With r2SCAN+U, we obtain for cubic double perovskite Ba2MgWO6 a ρ of 7.19 g/cm3 and an E_compound − E_competing phases of -54 meV per atom.
Calculations on Y3N2 (space group C2/m, no. 12) with r2SCAN+rVV10 yield a ρ of 5.40 g/cm3, an E_compound − E_competing phases of 51 meV per atom, an atomisation energy per atom of 6.10 eV/atom and a DOS at the Fermi level of 0.41 per eV per atom.
With r2SCAN+rVV10, we obtain for Rb2CuTaSe4 (space group Fddd, no. 70) a ρ of 5.02 g/cm3, an E_compound − E_competing phases of -11 meV per atom and an atomisation energy per atom of 4.23 eV/atom.
With r2SCAN, we obtain for CaGaN (space group P4/nmm, no. 129) a ρ of 4.32 g/cm3, an E_compound − E_competing phases of -12 meV per atom, an atomisation energy per atom of 4.10 eV/atom and a DOS at the Fermi level of 0.14 per eV per atom. Experimentally, CaGaN (phase not stated) has a density of 4.268 g/cm³ (tetragonal, X-ray density).
Calculations on MgZnS2 (space group P-4m2, no. 115) with r2SCAN yield a ρ of 3.03 g/cm3, an E_compound − E_competing phases of 29 meV per atom and an atomisation energy per atom of 3.56 eV/atom.
Calculations on SrLaNi8B2 (space group P6/mmm, no. 191) with LDA yield a ρ of 8.18 g/cm3, an E_compound − E_competing phases of -14 meV per atom and a DOS at the Fermi level of 0.31 per eV per atom.
With r2SCAN, we obtain for Zr36GaGe17N18 (space group P-6m2, no. 187) a ρ of 7.03 g/cm3, an E_compound − E_competing phases of 136 meV per atom, an atomisation energy per atom of 6.27 eV/atom and a DOS at the Fermi level of 0.38 per eV per atom.
With r2SCAN+rVV10, we obtain for TiTe (space group P6_3/mmc, no. 194) a ρ of 6.42 g/cm3, an E_compound − E_competing phases of 51 meV per atom, an atomisation energy per atom of 4.49 eV/atom and a DOS at the Fermi level of 0.41 per eV per atom.
With r2SCANh, we obtain for Ag16Zn8WSi7O32 (space group P1, no. 1) a ρ of 6.12 g/cm3 and an E_compound − E_competing phases of 61 meV per atom.
Calculations on SrPdAl (space group Pbcm) with r2SCAN yield a ρ of 5.30 g/cm3, an E_compound − E_competing phases of 13 meV per atom, an atomisation energy per atom of 3.83 eV/atom and a DOS at the Fermi level of 0.41 per eV per atom.
With r2SCAN, we obtain for HfAs2 (space group Pnma, no. 62) a ρ of 9.70 g/cm3, an E_compound − E_competing phases of -29 meV per atom, an atomisation energy per atom of 4.90 eV/atom and a DOS at the Fermi level of 0.09 per eV per atom.
Calculations on BiScO4 (space group P2/c, no. 13) with r2SCAN+rVV10 yield a ρ of 7.04 g/cm3, an E_compound − E_competing phases of 18 meV per atom and an atomisation energy per atom of 5.23 eV/atom.
With r2SCAN, we obtain for Cu2CdSiSe3S (space group Pmn2_1, no. 31) a ρ of 5.17 g/cm3, an E_compound − E_competing phases of 2 meV per atom and an atomisation energy per atom of 3.53 eV/atom.
Calculations on ScNiB2 (space group Pnma, no. 62) with r2SCAN yield a ρ of 5.05 g/cm3, an E_compound − E_competing phases of 34 meV per atom, an atomisation energy per atom of 5.95 eV/atom and a DOS at the Fermi level of 0.35 per eV per atom.
With r2SCAN, we obtain for Cu4O(AsO4)2 (space group P-1, no. 2) a ρ of 5.01 g/cm3, an E_compound − E_competing phases of 14 meV per atom and an atomisation energy per atom of 4.15 eV/atom.
Calculations on MgMn2Ni9 (space group P4/mmm, no. 123) with r2SCAN yield a ρ of 8.09 g/cm3, an E_compound − E_competing phases of 38 meV per atom, an atomisation energy per atom of 4.31 eV/atom and a DOS at the Fermi level of 0.54 per eV per atom.
With r2SCAN, we obtain for Ca2Au3As (space group Cmce) a ρ of 9.38 g/cm3, an E_compound − E_competing phases of 30 meV per atom, an atomisation energy per atom of 3.73 eV/atom and a DOS at the Fermi level of 0.32 per eV per atom.
Calculations on Ce5Ge3C (space group P63/mcm) with r2SCAN yield a ρ of 7.10 g/cm3, an E_compound − E_competing phases of 41 meV per atom, an atomisation energy per atom of 5.06 eV/atom and a DOS at the Fermi level of 1.05 per eV per atom.
Calculations on Mn2Co3Si (space group P-3m1) with r2SCAN yield a ρ of 7.87 g/cm3, an E_compound − E_competing phases of 24 meV per atom, an atomisation energy per atom of 4.58 eV/atom and a DOS at the Fermi level of 0.24 per eV per atom.
With r2SCAN, we obtain for InSiSe3 (space group R-3, no. 148) a ρ of 4.82 g/cm3, an E_compound − E_competing phases of -34 meV per atom and an atomisation energy per atom of 3.55 eV/atom.
With r2SCAN, we obtain for SrCa7Hf12O32 (space group Cm, no. 8) a ρ of 6.79 g/cm3, an E_compound − E_competing phases of 65 meV per atom and an atomisation energy per atom of 7.15 eV/atom.
With r2SCAN, we obtain for BiMoO4 (space group Pna2_1, no. 33) a ρ of 7.58 g/cm3, an E_compound − E_competing phases of 53 meV per atom, an atomisation energy per atom of 5.00 eV/atom and a DOS at the Fermi level of 0.24 per eV per atom.
Calculations on Pd6Ag3Ge (space group C2/m, no. 12) with r2SCAN yield a ρ of 10.97 g/cm3, an E_compound − E_competing phases of 30 meV per atom, an atomisation energy per atom of 3.89 eV/atom and a DOS at the Fermi level of 0.41 per eV per atom.
With r2SCAN+rVV10, we obtain for hexagonal Mn5Si3 a ρ of 5.94 g/cm3, an E_compound − E_competing phases of -54 meV per atom, an atomisation energy per atom of 4.37 eV/atom and a DOS at the Fermi level of 0.38 per eV per atom. In the lab, it shows a density of 5.985 g/cm³ (X-ray).